Calculated properties

| crystal | symmetry | case | functional | result | experiment |
|---|---|---|---|---|---|
| HgCd<sub>2</sub>Se<sub>3</sub> | Cc | Au at the Hg position (Au<sub>Hg</sub>) | r2SCAN+rVV10, against HSE06's band edges | defect acceptor level above the valence band edge 0.64 eV; depth of the defect's deepest level from the nearer band edge 0.30 eV; defect luminescence band maximum 0.10 eV; defect capture barrier E<sub>b</sub> (classical) 0.01 eV | - |
| digadolinium carbide | R-3m | - | optB86b-vdW | formation energy from the elements -0.30 eV per atom | - |
| iridarsenite (iridium diarsenide) | - | - | r2SCAN | crystal density 10.73 g cm⁻³; signed distance to the hull of all other phases (positive above) -115 meV atom⁻¹; atomisation energy per atom 4.84 eV per atom | density = 10.9 g/cm³ (iridarsenite, calculated from X-ray cell) |
| sodium triniobate | Ibam | - | DD-r2SCANH with spin-orbit coupling | computed energy gap 4.22 eV | - |